Computed values

crystal  case  theory  remark  result
Si-Sn bond oxidation in an aqueous medium with H2O2 as the oxidizing agent (SiGeSn represented by a SiH2(OH)-SnH3 cluster)  3 extra explicit H2O, [etchant] = 1 M, multistep oxidation, not the lowest path found  LC-ωPBE-D3(BJ)/SMD//B3LYP-D4  this method missed its lab check  Gibbs energy barrier at 25 °C (largest rise from the reactants or any minimum reached first) 110.3 kJ/mol
Si-O bond-breaking step in wet etching of Ti silicate by aqueous H3PO4 (cluster model Si(OH)3-OTi(OH)3)  3 added explicit waters, c(etchant) = 1 mol/L, along the associative path  ωB97M-V/C-PCM//B3LYP-D4  this method missed its lab check; the metal has fewer neighbors than in many solids, so may react far more easily than its film; the metal may hold too few waters; forms with a further bridge, which can be much lower, were left out  Gibbs energy barrier at 25 °C (largest rise from the reactants or any minimum reached first) 65.8 kJ/mol; log10 of the Eyring rate per bond in s⁻¹ (25 °C, 1 mol/L of etchant) 1.3
aqueous hydrolysis of the silicon model compound Si(SiH3)F2-SiH3 at the Si-Si bond  neat H₂O, 4 added explicit H₂O, associative route other than the lowest-lying one located  PBE0-D3(BJ)/SMD//B3LYP-D4  this method missed its lab check  Gibbs energy barrier at 25 °C (largest rise from the reactants or any minimum reached first) 79.9 kJ/mol
the aqueous oxidation of the Cd-Te bond of Cd(OH)(H2O)2-TeH (a cluster model of CdTe) by H2O2  3 further explicit waters, etchant at 1 mol/L, an alternative to the lowest path found, multistep oxidation  ωB97M-V/SMD//B3LYP-D4  this method missed its lab check; probably too high, as this functional overestimates saddles with a long O-O bond; the metal has fewer neighbors than in many solids, so may react far more easily than its film; the metal may hold too few waters; ωB97M-V's barriers on metals are below measured ones  Gibbs energy barrier at 25 °C (largest rise from the reactants or any minimum reached first) 103.9 kJ/mol
wet-etch step in which water, helped by H3PO4, breaks the Si-Si bond of Si(OH)2-Si on an edge of a ten-atom silicon cluster terminated by H (cluster model of the (100) Si face)  3 added explicit waters, c(etchant) = 1 mol/L, along the associative path  LC-ωPBE-D3(BJ)/SMD//B3LYP-D4  this method missed its lab check  Gibbs energy barrier at 25 °C (largest rise from the reactants or any minimum reached first) 99.0 kJ/mol; log10 of the Eyring rate per bond in s⁻¹ (25 °C, 1 mol/L of etchant) -4.6
the aqueous cleavage of the Si-Si bond of SiH2F-SiH3 (a cluster model of silicon) by NH2O⁻  3 further explicit waters, etchant at 1 mol/L, associative path  PBE0-D3(BJ)/SMD//B3LYP-D4  this method missed its lab check; rough, as its top isn't a saddle  Gibbs energy barrier at 25 °C (largest rise from the reactants or any minimum reached first, even off the path) 71.8 kJ/mol; log10 of the Eyring rate per bond in s⁻¹ (25 °C, 1 mol/L of etchant) 0.2
Si nitride Si-N scission by HF (SiF3-N(SiH3)2 cluster, aqueous phase)  with 4 extra explicit water molecules and 1 M etchant, via an associative route other than the lowest route identified  ωB97M-V/C-PCM//B3LYP-D4  this method missed its lab check; ωB97M-V's Si-N barriers are far below those from measured etch rates  Gibbs energy barrier at 25 °C (largest rise from the reactants or any minimum reached first) 44.9 kJ/mol
wet-etch step in which OH⁻ cleaves the Si-O bond of SiH2(GeH3)-OH, a cluster representing SiGe, in aqueous solution  3 added explicit waters, c(etchant) = 1 mol/L, along the associative path  PBE0-D3(BJ)/SMD//B3LYP-D4  this method missed its lab check  Gibbs energy barrier at 25 °C (largest rise from the reactants or any minimum reached first) 59.6 kJ/mol; log10 of the Eyring rate per bond in s⁻¹ (25 °C, 1 mol/L of etchant) 2.4
aqueous OH⁻ attack on the Si-H bond of Si(SiH3)2(OH)-H, a cluster model of silicon, in the presence of N(CH3)4⁺  with 3 extra water molecules treated explicitly, 1 mol L⁻¹ preassembled etchant, via an associative pathway  PBE0-D3(BJ)/SMD//B3LYP-D4  this method missed its lab check; rough, as its top isn't a saddle  Gibbs energy barrier at 25 °C (largest rise from the reactants or any minimum reached first) 62.5 kJ/mol; log10 of the Eyring rate per bond in s⁻¹ (25 °C, 1 mol/L of preassociated etchant) 1.8
the aqueous cleavage of the Si-Cl bond of Si(SiH3)3-Cl (a cluster model of silicon after a halogen's etch) by HO2⁻ (keeping its O-O bond)  3 further explicit waters, etchant at 1 mol/L, associative path  ωB97M-V/SMD//B3LYP-D4  this method missed its lab check; rough, as its top isn't a saddle  Gibbs energy barrier at 25 °C (largest rise from the reactants or any minimum reached first) 15.7 kJ/mol; log10 of the Eyring rate per bond in s⁻¹ (25 °C, 1 mol/L of etchant) 10.0
cleavage of the B–O bond in the borosilicate glass model cluster B(OH)2–OSi(OH)3 by aqueous HF in the presence of H3O⁺  3 extra explicit water molecules, etchant 1 M with components pre-complexed, second non-lowest alternative, associative route  DLPNO-CCSD(T)/CBS//B3LYP-D4 plus ωB97M-V/SMD solvation  this method missed its lab check  Gibbs energy barrier at 25 °C (largest rise from the reactants or any minimum reached first) 54.0 kJ/mol
the aqueous oxidation of the Al-As bond of AlCl2(H2O)-AsH2 (a cluster model of AlAs) by Br2  3 further explicit waters, etchant at 1 mol/L, multistep oxidation  ωB97M-V/C-PCM//B3LYP-D4  this method missed its lab check; rough, as its top isn't a saddle; the metal has fewer neighbors than in many solids, so may react far more easily than its film; the metal may hold too few waters; ωB97M-V's barriers on metals are below measured ones  Gibbs energy barrier at 25 °C (largest rise from the reactants or any minimum reached first) 12.0 kJ/mol; log10 of the Eyring rate per bond in s⁻¹ (25 °C, 1 mol/L of etchant) 10.7
cleavage of the Ge–O bond by aqueous F⁻ in the Ge(SiH3)3-OH cluster model of SiGe  3 added explicit waters, c(etchant) = 1 mol/L, along the associative path  PBE0-D3(BJ)/SMD//B3LYP-D4  this method missed its lab check; rough, as its top isn't a saddle  Gibbs energy barrier at 25 °C (largest rise from the reactants or any minimum reached first) 83.5 kJ/mol; log10 of the Eyring rate per bond in s⁻¹ (25 °C, 1 mol/L of etchant) -1.8
the aqueous cleavage of the Si-N bond of Si(NHSiH3)2(NH2)-NHSiH3 (a cluster model of silicon nitride) by OH⁻ with N(CH3)4⁺  3 further explicit waters, etchant at 1 mol/L, its parts already together, associative path  ωB97M-V/SMD//B3LYP-D4  this method missed its lab check; ωB97M-V's Si-N barriers are far below those from measured etch rates  Gibbs energy barrier at 25 °C (largest rise from the reactants or any minimum reached first) 45.0 kJ/mol; log10 of the Eyring rate per bond in s⁻¹ (25 °C, 1 mol/L of preassociated etchant) 4.9
the aqueous cleavage of the Si-C bond of Si(OH)3-CH3 (a cluster model of a low-k organosilicate) by F⁻  4 further explicit waters, etchant at 1 mol/L, an alternative to the lowest path found, dissociative path  ωB97M-V/SMD//B3LYP-D4  this method missed its lab check; rough, as a constrained structure stands in for a saddle  Gibbs energy barrier at 25 °C (largest rise from the reactants or any minimum reached first) 196.9 kJ/mol
Si-O bond cleavage in Si(OH)3-OH by HF2⁻ in aqueous solution  with 6 extra explicit water molecules and 1 M etchant, via an associative route other than the lowest route identified  r²SCAN-D4/SMD//B3LYP-D4  this method missed its lab check  Gibbs energy barrier at 25 °C (largest rise from the reactants or any minimum reached first) 56.8 kJ/mol
aqueous etch step in which HF2⁻ breaks the Si-O bond of the Hf-silicate cluster SiF3-OHf(OH)3  with 3 extra explicit water molecules and 1 M etchant, via an associative route other than the lowest route identified  ωB97M-V/SMD//B3LYP-D4  this method missed its lab check; the metal has fewer neighbors than in many solids, so may react far more easily than its film; the metal may hold too few waters; forms with a further bridge, which can be much lower, were left out  Gibbs energy barrier at 25 °C (largest rise from the reactants or any minimum reached first) 59.3 kJ/mol
aqueous Sc-O scission with H2O2 as the etching species (no O-O cleavage, ScCl2(H2O)-OSc(OH)2(H2O) cluster for Sc2O3)  pathway with the entering group first bound to the metal, at 1 M etchant with 3 more explicit waters  r²SCAN-D4/SMD//B3LYP-D4  this method missed its lab check; the metal has fewer neighbors than in many solids, so may react far more easily than its film; the metal may hold too few waters; ωB97M-V's barriers on metals are below measured ones; forms with a further bridge, which can be much lower, were left out  Gibbs energy barrier at 25 °C (largest rise from the reactants or any minimum reached first) 45.4 kJ/mol; log10 of the Eyring rate per bond in s⁻¹ (25 °C, 1 mol/L of etchant) 4.8
the aqueous cleavage of the Al-O bond of [Al(OH)3-OSi(OH)3]⁻ (a cluster model of a silicate of Al) by HF2⁻  3 further explicit waters, etchant at 1 mol/L, an alternative to the lowest path found, a path on which the metal first binds the new group  PBE0-D3(BJ)/SMD//B3LYP-D4  this method missed its lab check; continuum solvation is poor at so high a charge; the metal has fewer neighbors than in many solids, so may react far more easily than its film; the metal may hold too few waters; ωB97M-V's barriers on metals are below measured ones; forms with a further bridge, which can be much lower, were left out  Gibbs energy barrier at 25 °C (largest rise from the reactants or any minimum reached first) 47.0 kJ/mol
aqueous cleavage of the Ge-N bond of Ge(OH)3-NHGeH3 (a cluster model of germanium oxynitride) by H2O2 (keeping its O-O bond)  3 added explicit waters, c(etchant) = 1 mol/L, along the associative path  r²SCAN-D4/SMD//B3LYP-D4  this method missed its lab check  Gibbs energy barrier at 25 °C (largest rise from the reactants or any minimum reached first) 40.3 kJ/mol; log10 of the Eyring rate per bond in s⁻¹ (25 °C, 1 mol/L of etchant) 5.7
In-N bond breaking by H2O in the water-solvated In(OH)2(H2O)-NHIn(OH)2(H2O) cluster model of InN  microsolvated by 3 additional waters, hydrolysis in pure water  r²SCAN-D4/SMD//B3LYP-D4  this method missed its lab check; the metal has fewer neighbors than in many solids, so may react far more easily than its film; the metal may hold too few waters; ωB97M-V's barriers on metals are below measured ones; forms with a further bridge, which can be much lower, were left out  Gibbs energy barrier at 25 °C (largest rise from the reactants or any minimum reached first) 50.9 kJ/mol; log10 of the Eyring rate per bond in s⁻¹ (25 °C, in pure water) 3.9
aqueous cleavage of the Si-O bond of Si(CH3)2-O in the ring Si(CH3)2O(SiH2O)3 (a cluster model of a low-k organosilicate) by acid hydrolysis with H3O⁺  3 added explicit waters, c(etchant) = 1 mol/L, along the associative path  r²SCAN-D4/SMD//B3LYP-D4  this method missed its lab check; probably too high, as the hydronium must stay beside the bond  Gibbs energy barrier at 25 °C (largest rise from the reactants or any minimum reached first) 105.3 kJ/mol; log10 of the Eyring rate per bond in s⁻¹ (25 °C, 1 mol/L of etchant) -5.7
the aqueous cleavage of the Si-Si bond of SiH(SiH3)2-SiH3 (a cluster model of silicon) by OH⁻  4 further explicit waters, etchant at 1 mol/L, associative path  ωB97M-V/C-PCM//B3LYP-D4  this method missed its lab check  Gibbs energy barrier at 25 °C (largest rise from the reactants or any minimum reached first) 54.8 kJ/mol; log10 of the Eyring rate per bond in s⁻¹ (25 °C, 1 mol/L of etchant) 3.2
Si(NH2)2NH(SiH2NH)3 ring (cluster model of silicon nitride) + F⁻ in water, cleavage of the Si-N bond of Si(NH2)2-NH  3 added explicit waters, c(etchant) = 1 mol/L, along the associative path  ωB97M-V/C-PCM//B3LYP-D4  this method missed its lab check; ωB97M-V's Si-N barriers are far below those from measured etch rates  Gibbs energy barrier at 25 °C (largest rise from the reactants or any minimum reached first) 86.0 kJ/mol; log10 of the Eyring rate per bond in s⁻¹ (25 °C, 1 mol/L of etchant) -2.3
H3PO4-facilitated water attack on cluster-modeled SiGe (Ge(OH)3-SiH3) with Ge-Si bond rupture in an aqueous medium  3 additional explicit water molecules, 1 M etchant, direct pathway without adduct formation  PBE0-D3(BJ)/SMD//B3LYP-D4  this method missed its lab check; ωB97M-V's barriers for Ge and SiGe are far above those from measured etch rates  Gibbs energy barrier at 25 °C (largest rise from the reactants or any minimum reached first) 171.9 kJ/mol; log10 of the Eyring rate per bond in s⁻¹ (25 °C, 1 mol/L of etchant) -17.3
wet-etch step in which H2O2 cleaves the Ga-N bond of GaF2(H2O)-NHGa(OH)2(H2O), a cluster representing GaN, in water without breaking its own O-O bond  pathway with the entering group first bound to the metal, at 1 M etchant with 3 more explicit waters  LC-ωPBE-D3(BJ)/SMD//B3LYP-D4  this method missed its lab check; the metal has fewer neighbors than in many solids, so may react far more easily than its film; the metal may hold too few waters; ωB97M-V's barriers on metals are below measured ones; forms with a further bridge, which can be much lower, were left out  Gibbs energy barrier at 25 °C (largest rise from the reactants or any minimum reached first) 81.2 kJ/mol; log10 of the Eyring rate per bond in s⁻¹ (25 °C, 1 mol/L of etchant) -1.4
aqueous cleavage of the Ge-Ge bond of Ge(OH)-Ge at a corner of a ten-atom cage cut from germanium and capped with H, as on a (111) face (a cluster model of germanium) by HF  adduct-free direct alternative to the lowest reaction path identified, at 1 M etchant with 3 more explicit waters  PBE0-D3(BJ)/SMD//B3LYP-D4  this method missed its lab check; rough, as a constrained structure stands in for a saddle; ωB97M-V's barriers for Ge and SiGe are far above those from measured etch rates  Gibbs energy barrier at 25 °C (largest rise from the reactants or any minimum reached first) 135.6 kJ/mol
OH⁻ attack on cluster-modeled low-k organosilicate (Si(CH3)(OH)2-OSiH3) in water with Si-O bond rupture  no explicit water beyond the model, etchant concentration 1 mol·L⁻¹, associative mechanism  PBE0-D3(BJ)/SMD//B3LYP-D4  this method missed its lab check; with so few waters the barrier may be far off  Gibbs energy barrier at 25 °C (largest rise from the reactants or any minimum reached first) 62.3 kJ/mol; log10 of the Eyring rate per bond in s⁻¹ (25 °C, 1 mol/L of etchant) 1.9
Si-O hydrolysis of SiF3-OAl(OH)2(H2O) (Al silicate cluster) aided by H3PO4(aq)  with 3 extra explicit water molecules and 1 M etchant, via an associative route other than the lowest route identified  LC-ωPBE-D3(BJ)/SMD//B3LYP-D4  this method missed its lab check; the metal has fewer neighbors than in many solids, so may react far more easily than its film; the metal may hold too few waters; forms with a further bridge, which can be much lower, were left out  Gibbs energy barrier at 25 °C (largest rise from the reactants or any minimum reached first) 57.2 kJ/mol
the aqueous cleavage of the Si-N bond of Si(NH2)2(OH)-N(SiH3)2 (a cluster model of silicon nitride) by two HF  3 further explicit waters, etchant at 1 mol/L, its parts already together, an alternative to the lowest path found, associative path  r²SCAN-D4/SMD//B3LYP-D4  this method missed its lab check; the vibrations don't confirm a saddle; ωB97M-V's Si-N barriers are far below those from measured etch rates  Gibbs energy barrier at 25 °C (largest rise from the reactants or any minimum reached first) 84.5 kJ/mol
aqueous H2O2/HF oxidation of the edge SiH2-Si bond on an H-terminated Si10 cage representing Si(100)  extra explicit H2O: 3, etchant: 1 M and preassociated, oxidation: single-step  ωB97M-V/SMD//B3LYP-D4  this method missed its lab check  Gibbs energy barrier at 25 °C (largest rise from the reactants or any minimum reached first) 123.5 kJ/mol; log10 of the Eyring rate per bond in s⁻¹ (25 °C, 1 mol/L of preassociated etchant) -8.8
the aqueous cleavage of the W-N bond of WO2(OH)-NHWO2OH (a cluster model of the oxidised surface of a nitride of W) by HCl  3 further explicit waters, etchant at 1 mol/L, its parts already together, a path on which the metal first binds the new group  r²SCAN-D4/SMD//B3LYP-D4  this method missed its lab check; the metal has fewer neighbors than in many solids, so may react far more easily than its film; the metal may hold too few waters; ωB97M-V's barriers on metals are below measured ones; forms with a further bridge, which can be much lower, were left out  Gibbs energy barrier at 25 °C (largest rise from the reactants or any minimum reached first) 19.9 kJ/mol; log10 of the Eyring rate per bond in s⁻¹ (25 °C, 1 mol/L of preassociated etchant) 9.3